We ran r²SCAN on S at the (11-21)[1-100] symmetric tilt grain boundary in hcp Ru (substituting for Ru 1.9 Å from the boundary plane, one solute atom per 0.84 nm²) (remark: this method missed its lab check) and found that its E_seg vs. substitutional solute in bulk Ru (E_seg < 0: segregation favored) is -1.05 eV.

When the breaking of the Mo-O bond in a cluster model of MoO3, MoO2(OH)-OMoO2OH, on reaction with HF in the aqueous phase (3 additional explicit water molecules, 1 M etchant, pathway in which the metal first binds the incoming group) is calculated with ωB97M-V/SMD//B3LYP-D4 (remark: this method missed its lab check; the metal has fewer neighbors than in many solids, so may react far more easily than its film; the metal may hold too few waters; ωB97M-V's barriers on metals are below measured ones; forms with a further bridge, which can be much lower, were left out), the largest free energy barrier at 25 °C measured from the reactants or any preceding minimum is 67.0 kJ mol⁻¹ and the log10 of the Eyring rate constant per bond (s⁻¹) at 25 °C and 1 M etchant is 1.1.

When an isolated pair of neutral H and Os atoms (lowest electronic state found, head-on collision, by centre-of-mass energy) is calculated with scalar-relativistic MP2 (remark: not checked against measurements; lacks spin-orbit coupling, which matters here), the classical turning point at 1 eV is 1.138 Å, the classical turning point at 3 eV is 1.070 Å, the classical turning point at 10 eV is 0.930 Å, the classical turning point at 30 eV is 0.752 Å and the classical turning point at 100 eV is 0.544 Å.

When the gas-phase ion-pair formation e⁻ + YH(NHMe)2 → Y(NHMe)2⁺ + H⁻ + e⁻ is calculated with ωB97M-V//ωB97X-D3(BJ) (remark: not checked against measurements), the reaction threshold energy from thermochemistry at 0 K is 7.58 eV.

We ran PBE0-D3(BJ)//ωB97X-D3(BJ) on the gas-phase dissociation ZnEt(OSiH3) → ZnEt + SiH3O (remark: not checked against measurements) and found that its bond dissociation energy at 0 K is 4.42 eV.

We ran LAK on r2SCAN geometries on a Ga atom (bonded to 4 O; 3.12 Å from the defect) at interstitial H (charge -1; as H on metal; nearest metals Ga at 1.6 Å, In at 2.0 Å, Ga at 2.9 Å, Ga at 3.1 Å and Ga at 3.1 Å) in amorphous InGaZnO4 of low density (5.24 g/cm³) (remark: such values missed their lab check; a learned potential made the glass; usually not the lowest form at this charge) and found that its ⁷¹Ga quadrupole coupling C_Q (eQV_zz/h) is -11.5 MHz.

We ran r2SCAN+rVV10//rev-vdW-DF2 on the reaction HMe-amd* → Me-amd* + H* on Si-terminated IrSi(011) (axes b < a < c) (HMe-amd: N,N'-dimethylacetamidine, Me-amd: N,N'-dimethylacetamidinate) (remark: not checked against measurements) and found that its energy change of the surface reaction, each species adsorbed on its own is -0.41 eV.

We ran HSE on Ta incorporated on the Cd sublattice in wurtzite CdSe (remark: spin-orbit coupling matters here, and is left out; less sure for a partly filled d or f shell) and found that its (2+/3+) level relative to the valence band maximum is 0.65 eV, its (2+/3+) level's depth below the conduction band minimum is 0.94 eV, its (1+/2+) level relative to the valence band maximum is 1.06 eV and its (1+/2+) level's depth below the conduction band minimum is 0.53 eV.

We ran HSE06 on r2SCAN+rVV10 geometries on antipolar Hf0.5Zr0.5O2 (orthorhombic, Pbca, No. 61) with cation-site occupancies of 6.25% Y and 3.12% Ge and a compensating O-site vacancy fraction of 1.56% (zero stress, one Zr15Hf14Y2GeO63 special quasirandom structure (SQS)) (remark: not checked against measurements) and found that its theoretical band-gap energy (counting any defect levels) is 5.37 eV.

When an O vacancy holding two H in amorphous In-Zn oxide (In:Zn = 1:3) (mean across sites) is calculated with DD-PBE0 (remark: a learned potential made the glass; not checked against measurements; in r2SCAN it would probably ionise first at some sites; a larger cell would probably lower r2SCAN's barrier at some sites), the smallest single-jump barrier from two H on metal atoms to one on a metal and one in an OH group in the 0 charge state is 1.30 eV.

When α-PbO2-type TiO2 with 4 Al for Ti and 2 O vacancies in 16 formula units (lowest-energy configuration in the search, zero-stress geometry, symmetry P-1) is calculated with r2SCAN+rVV10 (remark: not checked against measurements; the α-PbO2-type cell's phonons weren't tested), the average length of the bonds to titanium is 1.921 Å, the ECN of Ti is 5.1, the average length of the bonds to aluminum is 1.801 Å and the ECN of Al is 4.4.

When the Σ17 (530)[001] symmetric tilt grain boundary in diamond-cubic C is calculated with HSE (remark: not checked against measurements), the work of separation of the interface is 8.41 J/m2.